According to PET-OMAD-S (machine-learned potential), CdTe (+1.5% (001) biaxial strain) has an energy relative to the unstrained cell of 1.803 meV/atom and a mean in-plane stress, positive in tension of 0.581 GPa. According to DFT-LDA, Mo2Se3Te [P3m1] (-1.5% uniaxial strain along [11-20], other dimensions held) has an energy relative to the unstrained cell of 2.774 meV/atom and a uniaxial stress, positive in tension of -2.889 GPa. At the PET-OMat-S (machine-learned potential) level, Sr3CrN3 [P63/m] (uniaxially strained by +3% along [1-100], zero transverse strain) shows an energy relative to the unstrained cell of 2.833 meV/atom and a uniaxial stress, positive in tension of 1.356 GPa. At the GGA-PBE level, LuTaO4 [P2/c] (-3% (001) biaxial strain) (remark: doubtful) shows an energy relative to the unstrained cell of 18.57 meV/atom. According to PET-MAD-S 1.6 (machine-learned potential), ZrNi4As2 [P42/mnm] ((001) plane strained biaxially by +2%, remaining dimensions unchanged) has an energy relative to the unstrained cell of 10.74 meV/atom and a mean in-plane stress, positive in tension of 6.294 GPa. According to MACE-MPA-0 (machine-learned potential), Al2TaNbO8 [Cm] (-2% (010) biaxial strain) has an energy relative to the unstrained cell of 10.21 meV/atom and a mean in-plane stress, positive in tension of -6.933 GPa. At the GGA-PBE level, Ta2O5 [Cmmm] (-0.8% uniaxial strain along [001]) shows an energy relative to the unstrained cell of 2.120 meV/atom and a uniaxial stress, positive in tension of -5.693 GPa. At the PET-OMat-S+D3(BJ) (machine-learned potential) level, CaCdZn2O4 [Amm2] ((010) plane strained biaxially by +3%, remaining dimensions unchanged) shows an energy relative to the unstrained cell of 19.93 meV/atom and a mean in-plane stress, positive in tension of 6.630 GPa. According to GGA-PBEsol, ScInNb2O8 [P2] (strained +1.5% in shear between [001] and [010]) has an energy relative to the unstrained cell of 0.554 meV/atom and a shear stress of 0.927 GPa. At the MACE-MPA-0 (machine-learned potential) level, HfMo3N4 [C2/m] (+1.2% uniaxial strain parallel to [100]) shows an energy relative to the unstrained cell of 1.984 meV/atom and a uniaxial stress, positive in tension of 4.929 GPa. According to Stillinger-Weber (force field), Cd2Zn6SeS5Te2 [Cmm2] ((001) plane strained biaxially by +2%, remaining dimensions unchanged) has an energy relative to the unstrained cell of 10.67 meV/atom and a mean in-plane stress, positive in tension of 3.445 GPa. According to PET-OMat-S (machine-learned potential), Au2PbP2 [Cmcm] (+1.5% (010) biaxial strain) has an energy relative to the unstrained cell of 4.333 meV/atom and a mean in-plane stress, positive in tension of 2.089 GPa.